First-principles data

We ran harmonic transition-state theory on rev-vdW-DF2 on the reaction SiCl2F2* → SiClF2* + Cl* on Si-terminated ZrSi2(021) (axes c < a < b) (remark: this method missed its lab check on barriers; DFT didn't follow the whole path) and found that its log10 k_fwd (s⁻¹) at 200 °C is 8.9, its log10 k_fwd (s⁻¹) at 300 °C is 9.4, its log10 k_fwd (s⁻¹) at 400 °C is 9.8, its common logarithm of the rate constant of the back reaction in s⁻¹ per site, at 300 °C and unit coverages is -3.5 and its log10 of the reactive sticking coefficient at 300 °C is -4.4.